Calculated properties

cassiterite (SnO2), [001] axis strained uniaxially by +1%; AM05; lowest optical phonon frequency at Γ (imaginary shown as negative): 53.96 cm⁻¹
ScRh3B [Pm-3m]; DFT-r2SCAN; electron-phonon interaction constant lambda: 0.312; mean free path of electrons at 300 K: 5.098 nm
AlB3N4 [P-4m2], biaxial ε∥ = -1.5%, (100) plane; MACE-MPA-0 (machine-learned potential); E_strained − E_unstrained: 7.192 meV per atom; half-trace of the in-plane stress tensor (compression negative): -11.24 GPa
MgBe2N2 [P-3m1], [0001] axis strained uniaxially by -1%; PBE0; computed bandgap energy: 6.20 eV
LiRuIn2 [Fm-3m]; PET-OMAD-S (machine-learned potential); incompressibility: 104 GPa
WSiC2 [P-4m2]; PET-OMAD-S (machine-learned potential) (remark: doubtful: the cell is unstable against strain in DFT); elastic tensor component C44: 17.75 GPa; Poisson's ratio (Voigt–Reuss–Hill average): 0.415; longitudinal acoustic velocity (polycrystalline average): 5.837 km/s; shear sound speed (polycrystalline): 2.224 km/s; elastic-constant Debye temperature TD: 332.2 K
rock-salt ZrN [Fm-3m]; DFT-PBEsol; unit-cell parameter a: 4.554 Å; crystallographic density Dx: 7.399 g/cm^3; average nearest-neighbour interatomic distance: 2.277 Å; average nearest-neighbor distance around Zr (CN = 6): 2.277 Å [experiment: a = 4.56 Å (cubic, 298 K), density = 7.32 g/cm³ (theoretical density)]
Ir2RhPt [I4/mmm]; DFT-r2SCAN; volume: 14.3 A^3/atom